DFT results

hexagonal Zr2Sc5Pb2N6 (P6_3/mmc), element: Pb | r2SCAN, with a core hole | mean E_B(Pb 4f7/2) with the core hole included 136.86 eV | ΔE_B of Pb 4f7/2 (max − min over sites) 0.00 eV